DFT results

AlN(101̄0) slab with each top Al terminated by a single NH₂ and each top N by a single H, Zn atom (in C2H5Zn; bonded to C, and to 2 N of the surface) of the adsorbed product of the step N-H* + ZnEt2 → N-ZnEt* + C2H6, 1.08 nm⁻² coverage / r²SCAN+rVV10 (remark: the product may have lower forms) / d(Zn–C) 1.96 Å / minimum Zn–N bond distance to the substrate 1.97 Å / longest Zn–N bond length to the surface 2.07 Å / height above the topmost non-hydrogen atom of the adsorbate-free surface 0.1 Å